Task: estimate the hybrid DFT (HSE06) result for AgPdZnSi2 (space group C2) (remark: doubtful).
Answer: formation energy referenced to the C2/m phases of Pd₂ZnSi₂ and Ag₂ZnSi₂ 7.329 meV per atom